First-principles data

Crystal	Space group	Method	Result
MgZr(PO₄)₂·4H₂O	P-1	r²SCAN	⟨V_Bader⟩(Mg) 4.6 Å^3; ⟨V_Bader⟩(Zr) 10.0 Å^3; ⟨V_Bader⟩(H) 1.9 Å^3; ⟨V_Bader⟩(P) 2.8 Å^3; ⟨V_Bader⟩(O) 16.5 Å^3
La₆CoRhIr₂	R3	r²SCAN	E_form -0.51 eV atom⁻¹
Ba₃Sr₂CaO₆	C2/m	r²SCAN	elastic stiffness constant C46 3.7 GPa
MgZrCuAu	F-43m	r²SCAN	⟨V_Bader⟩(Mg) 5.7 Å^3; ⟨V_Bader⟩(Zr) 14.6 Å^3; ⟨V_Bader⟩(Cu) 20.0 Å^3; ⟨V_Bader⟩(Au) 29.4 Å^3
barium monogermanide (BaGe)	Cmcm	r²SCAN	volume-normalized absorption cross section of a small nanosphere in water (400–700 nm) 11 μm²/μm³; volume-normalized absorption cross section of a small nanosphere in water (700–1350 nm) 5.0 μm²/μm³
C₁₄H₃₄B₁₈CoOS₄	P1	r2SCAN+rVV10	∂Eg/∂p -59.2 meV/GPa; computed hydrostatic deformation potential of the gap (dE_g/dlnV) 0.72 eV; computed derivative of the smallest direct gap with respect to ln V -0.71 eV; bulk modulus B 12.2 GPa
Ni2PdPt6	C2/m	r²SCAN	⟨V_Bader⟩(Ni) 10.3 Å^3; ⟨V_Bader⟩(Pd) 14.2 Å^3; ⟨V_Bader⟩(Pt) 16.0 Å^3
K₂ZrSe₂S	C2/c	r2SCAN+rVV10 shifted to the HSE06 gap	computed offset of the absorption onset above the band gap 0.09 eV; direct optical absorption onset E_onset at 10 μm⁻¹ 2.52 eV; direct optical absorption coefficient α at λ = 589 nm 0.00 per μm; η_max of an ideal 0.5 μm thick solar cell (direct transitions only) 12.6 %